Simulation summary

rigid-ion Morse (force field) run on Li2CoGeO4 [P2/m] finished: lowest ω_opt(Γ) (< 0 if imaginary) = -103.8 cm-1
PBE run on t-hafnium dioxide, under 20 GPa pressure finished: lowest ω_opt(Γ) (< 0 if imaginary) = 119.5 cm-1, mean electronic dielectric constant ε∞ = 5.111 [experimental value: HfO2 (phase not stated) at ambient pressure: electronic permittivity 4 (from refractive index squared)]
GFN1-xTB (tight binding) run on ZrSi5C6 [P3m1] finished: lowest ω_opt(Γ) (< 0 if imaginary) = 43.95 cm-1
PBE run on AlZrCN [P4/mmm], under biaxial strain of +0.75% in the (001) plane finished: lowest ω_opt(Γ) (< 0 if imaginary) = 76.53 cm-1
PBE run on In2GaAs3 [Imm2], +2% biaxial strain parallel to (001), zero out-of-plane strain finished: lowest ω_opt(Γ) (< 0 if imaginary) = 54.76 cm-1
PBE run on 2H delafossite GaCuO2 finished: lowest ω_opt(Γ) (< 0 if imaginary) = 50.76 cm-1, mean electronic dielectric constant ε∞ = 5.799, static refractive index n(0) averaged over directions = 2.408
MACE-MPA-0 (machine-learned potential) run on BaAl2SnO6 [R3] finished: lowest ω_opt(Γ) (< 0 if imaginary) = 136.8 cm-1
PBE run on ordered CaZr0.5Ti0.5O3 [I4/m] finished: lowest ω_opt(Γ) (< 0 if imaginary) = -133.7 cm-1
SevenNet-0 (machine-learned potential) run on wurtzite gallium(III) antimonide, [11-20] axis strained by -1.5%, remaining dimensions unchanged finished: lowest ω_opt(Γ) (< 0 if imaginary) = 46.08 cm-1
PBEsol run on AsGaN2 [P3m1] finished: lowest ω_opt(Γ) (< 0 if imaginary) = 68.71 cm-1
rigid-ion Morse (force field) run on cubic strontium titanium oxide [Pm-3m], under 8 GPa pressure finished: lowest ω_opt(Γ) (< 0 if imaginary) = 186.4 cm-1
MACE-MPA-0 (machine-learned potential) run on InCu7O4 [C2/m] finished: lowest ω_opt(Γ) (< 0 if imaginary) = 36.92 cm-1